DFT results

With SCAN, we obtain for ZnCdGe₂O₆ in R3, rhombohedral (remark: doubtful: it includes the strain energy of another functional's geometry) an excess enthalpy over a mechanical mixture of R3c ZnGeO₃ and R3c CdGeO₃ of 25.36 meV atom⁻¹.